Calculated properties

GGA-PBEsol predicts that Ti2Co3NiSi2Ge2 [C2] has an electronic density of states near the Fermi level (within about 0.4 eV) of 0.748 states/eV per atom and an enthalpy of mixing ΔH$_{mix}$ from the C222 end members Ti$_2$Co$_3$NiSi$_4$ and Ti$_2$Co$_3$NiGe$_4$ of 1.652 meV per atom. r²SCAN gives a silver atom occupying a platinum lattice site in cubic Ti-Pt compound Ti$_3$Pt [Pm$\bar{3}$n, cubic] (1 in 8) an electronic density of states near the Fermi level (within about 0.4 eV) of 1.161 states/eV per atom. HSE gives a ruthenium atom occupying a nickel lattice site in rhombohedral NiLaO$_3$ (12.5% Ru) (remark: doubtful) an electronic density of states near the Fermi level (within about 0.4 eV) of 0.000 states/eV per atom. HISS gives a neutral Hf-on-Nb antisite in HfTa2NbN4 [P3m1] (32-atom cell) an electronic density of states near the Fermi level (within about 0.4 eV) of 0.153 states/eV per atom. HSE gives a neutral aluminum vacancy defect (11-fold site) in rhombohedral Ir-Al compound Ir$_3$Al$_4$ [R$\bar{3}$m, rhombohedral] (28-atom cell) an electronic density of states near the Fermi level (within about 0.4 eV) of 0.323 states/eV per atom. GGA-PBEsol gives a neutral titanium antisite on the hafnium site (site 3 of 3) in rhombohedral Hf$_3$TiVN$_5$ (hafnium titanium vanadium nitride) [R3m, rhombohedral] (40-atom cell) (remark: doubtful: the cells may differ in a second way, such as a distortion that only some of them made, so their differences needn't come from the stated change) an electronic density of states near the Fermi level (within about 0.4 eV) of 0.421 states/eV per atom. HSE gives Bi substituting for Ir in NbIr [P4/mmm] (1 in 16) an electronic density of states near the Fermi level (within about 0.4 eV) of 0.555 states/eV per atom. DFT-LDA predicts that AgRhAl4Cu4 [P4/m] has an electronic density of states near the Fermi level (within about 0.4 eV) of 0.228 states/eV per atom. HSE gives an indium atom occupying an aluminum lattice site (next to 1 N) in rhombohedral Al$_8$C$_3$N$_4$ [R$\bar{3}$m, rhombohedral] (1 in 24) an electronic density of states near the Fermi level (within about 0.4 eV) of 0.072 states/eV per atom. HISS+SOC gives a neutral aluminum vacancy defect in trigonal SnAl$_3$IrY$_3$Ge [P3, trigonal] (27-atom cell) an electronic density of states near the Fermi level (within about 0.4 eV) of 0.247 states/eV per atom. HSE predicts that a gold atom occupying a copper lattice site in hexagonal Mg-Cu-In compound MgCu$_2$In [P6$_3$/mmc, hexagonal] (1 in 12) has an electronic density of states near the Fermi level (within about 0.4 eV) of 0.248 states/eV per atom. HSEsol predicts that orthorhombic V-Fe-Ga compound V$_2$FeGa [Ama2, orthorhombic] has an electronic density of states near the Fermi level (within about 0.4 eV) of 0.452 states/eV per atom. HISS gives a neutral rhodium vacancy defect (site 1 of 3) in orthorhombic Mo-Rh compound Mo$_3$Rh$_5$ [Amm2, orthorhombic] (32-atom cell) an electronic density of states near the Fermi level (within about 0.4 eV) of 0.592 states/eV per atom. r²SCAN gives a molybdenum atom occupying a tantalum lattice site in L12 Rh$_3$Ta (1 in 8) an electronic density of states near the Fermi level (within about 0.4 eV) of 0.571 states/eV per atom. r2SCAN-L gives a gallium atom occupying a hafnium lattice site in B1 HfC (1 in 16) an electronic density of states near the Fermi level (within about 0.4 eV) of 0.204 states/eV per atom. HISS predicts that an yttrium atom occupying a hafnium lattice site in hexagonal Hf$_2$S (hafnium sulfide) [P6$_3$/mmc, hexagonal] (1 in 16) has an electronic density of states near the Fermi level (within about 0.4 eV) of 0.244 states/eV per atom. GGA-PBEsol predicts that a rhodium atom occupying a nickel lattice site in tetragonal NiAl$_2$O$_4$ (nickel aluminum oxide) [I4$_1$/amd, tetragonal] (1 in 4) (remark: doubtful) has an electronic density of states near the Fermi level (within about 0.4 eV) of 0.465 states/eV per atom, a spin polarization near E$_F$ of -70.29 %, a total spin magnetic moment of the cell of 8.923 μ_B and a largest atomic spin magnetic moment of 1.836 μ_B. HISS gives tetragonal Y-Pd-Zn compound Y$_3$Pd$_2$Zn [P4/mmm, tetragonal] an electronic density of states near the Fermi level (within about 0.4 eV) of 0.532 states/eV per atom. r2SCAN+rVV10 predicts that D0c AlPt$_3$ has an electronic density of states near the Fermi level (within about 0.4 eV) of 0.472 states/eV per atom. OFR2 predicts that an indium atom occupying a scandium lattice site (site 1 of 2) in monoclinic Sc$_3$SiS$_2$ [C2/m, monoclinic] (1 in 15) has an electronic density of states near the Fermi level (within about 0.4 eV) of 0.359 states/eV per atom. HSE12 gives layered perovskite RuSr$_2$O$_4$ [I4/mmm, tetragonal] an electronic density of states near the Fermi level (within about 0.4 eV) of 0.328 states/eV per atom. AM05 predicts that a neutral palladium antisite on the indium site in tetragonal Zr-Pd-In compound Zr$_3$Pd$_2$In [P4/mmm, tetragonal] (24-atom cell) has an electronic density of states near the Fermi level (within about 0.4 eV) of 1.033 states/eV per atom. HISS predicts that orthorhombic Cr-Pt-Ni compound CrPtNi$_6$ [Fmmm, orthorhombic] has an electronic density of states near the Fermi level (within about 0.4 eV) of 0.213 states/eV per atom, a spin polarization near E$_F$ of 0.07 % and a largest atomic spin magnetic moment of 3.202 μ_B. r²SCAN gives a neutral gallium vacancy defect (site 2 of 2) in orthorhombic Ga$_2$NAs [Pmc2$_1$, orthorhombic] (32-atom cell) an electronic density of states near the Fermi level (within about 0.4 eV) of 0.211 states/eV per atom.